DFT results

crystal  space group  method  compression modulus [GPa]
MgCu26  Fm-3m  DFT (r2SCAN)  155
Si31P  I-43m  DFT (r2SCAN)  97
HfCu2Zn  Fm-3m  r2SCAN+rVV10  150
CsCl-type ScAu  -  DFT (r2SCAN)  117
ScZrAu2  Pm  DFT (r2SCAN)  127